DFT results

When the gas-phase dissociative electron attachment e⁻ + MnO(OH) → Mn(OH) + O⁻ is calculated with PBE0-D3(BJ)//ωB97X-D3(BJ) (remark: not checked against measurements), the thermochemical onset at 0 K is 2.72 eV.

When the gas-phase dissociative electron attachment e⁻ + AlBr3(CO) → AlBr3⁻ + CO is calculated with CCSD(T)//ωB97X-D3(BJ) (remark: not checked against measurements), the thermochemical onset at 0 K is -1.08 eV.